r2SCAN run on MgO (space group Fm-3m), vacancy of Mg next to a vacancy of Mg (remark: v_Mg–v_Mg(0) can rearrange into a lower defect; the host may rearrange around v_Mg–v_Mg(0)) finished: (0/2−) CTL above the VBM = 0.39 eV
r²SCAN with HSE06 band edges run on Ba2BiSbO6 (space group R-3), interstitial H finished: (+/−) CTL above the VBM = 2.38 eV, (+/−) CTL below the CBM = 0.49 eV
DD-RSH-CAM run on Cd2ZnTe2Se (space group #36), In_Cd (remark: further charges may be stable) finished: (+/0) CTL above the VBM = 2.15 eV, (+/0) CTL below the CBM = 0.05 eV, (0/−) CTL above the VBM = 2.18 eV, (0/−) CTL below the CBM = 0.02 eV
HSE06 run on platinum tetrafluoride (space group #43), Li_i finished: (+/0) CTL above the VBM = 2.33 eV, (+/0) CTL below the CBM = 1.10 eV
HSE06 run on BaAgSb (space group #194), Sb_i (remark: further charges may be stable) finished: (0/−) CTL above the VBM = 0.00 eV, (0/−) CTL below the CBM = 0.51 eV
HSE06 run on cubic stannic oxide (space group #205), Sb_Sn finished: (+/0) CTL above the VBM = 2.57 eV, (+/0) CTL below the CBM = 0.00 eV; vs measured: SnO2 (P42/mnm): defect level below the conduction band 35 meV (for Sb, donor); SnO2 (rutile, P42/mnm): defect level below the conduction band 0.034 eV (for Sb, donor, donor density 9.2e15 cm-3)
r²SCAN+rVV10 with HSE06 band edges run on CaZn2Sb2 (space group #164), H_i (remark: further charges may be stable) finished: (+/−) CTL above the VBM = 0.03 eV, (+/−) CTL below the CBM = 0.48 eV
HSE06 run on Sr3Ga2O6 (space group #139), Sm_Sr, site 2a at 0 0 0 (remark: 4f levels left out) finished: (+/0) CTL above the VBM = 2.83 eV, (+/0) CTL below the CBM = 0.02 eV
r²SCAN with HSE06 band edges run on cristobalite-type boron phosphate, F_O finished: (+/−) CTL above the VBM = 5.46 eV, (+/−) CTL below the CBM = 4.06 eV
r²SCAN with HSE06 band edges run on Cu2CdSnSe3S (space group #8), Mg_Cu finished: (+/0) CTL above the VBM = 0.73 eV, (+/0) CTL below the CBM = 0.01 eV
r²SCAN with HSE06 band edges run on zinc-blende ZnSe, Se_Zn finished: (2+/+) CTL above the VBM = 0.20 eV, (2+/+) CTL below the CBM = 2.21 eV, (+/0) CTL above the VBM = 0.67 eV, (+/0) CTL below the CBM = 1.74 eV, (0/−) CTL above the VBM = 1.79 eV, (0/−) CTL below the CBM = 0.62 eV
PBE0 run on baddeleyite-type hafnia, (S_O–Ta_Hf) defect complex (remark: some electrons of S_O–Ta_Hf(-2) may be the host's own; a level of S_O–Ta_Hf may be missing) finished: (−/2−) CTL above the VBM = 6.02 eV
r²SCAN with HSE06 band edges run on Ba2TiSnO6 (space group #225), Al_Ti finished: (0/−) CTL above the VBM = 0.85 eV, (0/−) CTL below the CBM = 3.63 eV
HSE06 run on chalcopyrite magnesium silicon phosphide, As_Si finished: (+/0) CTL above the VBM = 1.76 eV, (+/0) CTL below the CBM = 0.25 eV
r²SCAN+rVV10 with HSE06 band edges run on Sc2CF2 (space group #164), B_C finished: (+/0) CTL above the VBM = 0.53 eV, (+/0) CTL below the CBM = 1.32 eV, (0/−) CTL above the VBM = 1.09 eV, (0/−) CTL below the CBM = 0.76 eV
r²SCAN with HSE06 band edges run on corundum-type indium(III) oxide (space group #167), V_O (remark: further charges may be stable) finished: (2+/+) CTL above the VBM = 2.46 eV, (2+/+) CTL below the CBM = 0.27 eV, (+/0) CTL above the VBM = 2.60 eV, (+/0) CTL below the CBM = 0.14 eV
HSE06 run on molybdenite (molybdenum disulphide) (space group #194), (N_S–Ti_Mo) defect complex (remark: N_S–Ti_Mo(-3) may not be converged; at or just beyond a band edge in HSE06) finished: (2−/3−) CTL above the VBM = 1.43 eV, (2−/3−) CTL below the CBM = 0.01 eV
HSE06 run on palladium(II) selenide (space group #135), V_Pd, site 8h at 0.23 0.36 0 (remark: further charges may be stable) finished: (−/2−) CTL above the VBM = 0.72 eV, (−/2−) CTL below the CBM = 0.20 eV
HSE06 run on scheelite lutetium niobate (space group #88), Nb_Lu (remark: further charges may be stable) finished: (2+/+) CTL above the VBM = 3.31 eV, (2+/+) CTL below the CBM = 2.05 eV, (+/0) CTL above the VBM = 4.23 eV, (+/0) CTL below the CBM = 1.12 eV
PBE0 run on monoclinic zirconium dioxide, (Ge_Zr–V_Zr) defect complex (remark: the host may rearrange around Ge_Zr–v_Zr(0); the host may rearrange around Ge_Zr–v_Zr(-2)) finished: (0/2−) CTL above the VBM = 2.28 eV
PBE0 run on ordered Hf0.5Zr0.5O2 (space group #7), (F_O–Ta_Hf) defect complex, an ordered alloy (remark: F_O–Ta_Hf(-6) may not be converged; some electrons of F_O–Ta_Hf(-6) may be the host's own) finished: (2−/6−) CTL above the VBM = 5.84 eV
r²SCAN with HSE06 band edges run on ordered Ga0.5Al0.5N (space group #26), Mg_Ga (remark: further charges may be stable) finished: (0/−) CTL above the VBM = 0.79 eV, (0/−) CTL below the CBM = 3.59 eV
HSE06 run on columbite-type magnesium metavanadate, vanadium-on-Mg antisite defect finished: (−/2−) CTL above the VBM = 3.34 eV, (−/2−) CTL below the CBM = 0.22 eV
HSE06 run on MgSnP2 (space group I-42d), Co on Sn's site finished: (+/0) CTL above the VBM = 0.10 eV, (+/0) CTL below the CBM = 1.99 eV, (0/−) CTL above the VBM = 0.43 eV, (0/−) CTL below the CBM = 1.66 eV, (−/2−) CTL above the VBM = 0.92 eV, (−/2−) CTL below the CBM = 1.17 eV